DFT results

With HSE06, we obtain for an O vacancy near the interface of amorphous Al2O3 on bixbyite In2O3(001) (7.2 Å into the bixbyite In2O3 from interface 2, at a site bonded to 4 In) (remark: one site in one model; one charge is only metastable; this method missed its lab check; includes rebonding) a vertical level above valence band of bixbyite In2O3 (charge +1 to +2) of 2.09 eV, a lattice relaxation energy following the vertical +1 → +2 transition of 0.67 eV and a configuration-coordinate difference ΔQ between the +2 and +1 charge states of 3.0 amu^½ Å.